Calculated properties

When tetragonal Pd<sub>24</sub>Ti<sub>8</sub>C (I4/mmm) (without spin polarization) is calculated with r²SCAN, the mean atomic volume is 15 A^3/atom.

We ran r²SCAN on the (100) surface plane of tetragonal GaSiO<sub>3</sub> (I4<sub>1</sub>/a) and found that its ionization energy is 5.6 eV.

When monoclinic Hf<sub>36</sub>Ge<sub>12</sub>N<sub>12</sub>Cl (Pm) (without spin polarization) is calculated with r²SCAN, the mean atomic volume is 16 A^3/atom.

We ran HSE06 with spin-orbit coupling where it matters, at 300 K on Ti2ON2 (P1) and found that its density of states effective mass for electrons m<sub>de</sub> with the HSE06 hybrid functional is 0.80 m₀.

When sulfur in an interstitial position in monoclinic Bi<sub>3</sub>SbTe<sub>6</sub> (P2<sub>1</sub>/m) is calculated with the study of a defect (r2SCAN+rVV10, against HSE06's band edges), the defect formation enthalpy at mid-gap E<sub>F</sub> under the growth conditions most favourable to the defect is 0.87 eV and the energy to form the interstitial from its elemental reservoir at a mid-gap Fermi level is 0.51 eV.

We ran r²SCAN on the (01-1) surface plane of triclinic Mo<sub>10</sub>Ag<sub>6</sub>O<sub>33</sub> (P-1) and found that its γ<sub>surf</sub> is 0.3 J m⁻².

When orthorhombic InY<sub>4</sub>Te<sub>3</sub> (Cmmm) is calculated with r2SCAN+rVV10, the net spin moment is 0.0 μ_B/atom.

When tetragonal Bi<sub>8</sub>Cu<sub>3</sub>Y<sub>4</sub> (P-4m2) is calculated with r2SCAN+rVV10, the density is 9.58 g/cm3, the signed distance to the hull of all other phases (positive above) is 71 meV per atom, the cohesive energy is 3.87 eV per atom and the electronic density of states at the Fermi level N(E<sub>F</sub>) is 0.31 per eV per atom.

When the (110) surface of ScZr2Co (Pnma) (no spin) is calculated with r²SCAN, the work function φ is 3.8 eV.

We ran HSE06 on rhombohedral Al<sub>3</sub>LaGe<sub>3</sub> (R-3) and found that its calculated energy band gap is 0.0 eV.

When tetragonal CdHgMg<sub>2</sub>Se<sub>4</sub> (I-42m) is calculated with r²SCAN, the net spin moment is 0.0 μ_B/atom.

When the (10-14) surface of Y2N (R-3m) is calculated with r2SCAN+rVV10, the γ<sub>surf</sub> is 1.2 J m⁻².

We ran r²SCAN on the (100) surface plane of cubic ZnNi<sub>4</sub>U (F-43m) and found that its γ<sub>surf</sub> is 1.9 J m⁻².

When the (100) surface of Ca3Ga11 (Immm) is calculated with r²SCAN, the work function φ is 3.9 eV.

We ran r²SCAN on the (120) surface of SrMgCu10 (Pmmm) and found that its γ<sub>surf</sub> is 1.3 J m⁻².

We ran vdW-DF-cx on trigonal zirconium ditelluride (ZrTe<sub>2</sub>) (P-3m1) and found that its E<sub>exf</sub> per unit area is 28.2 meV/Å².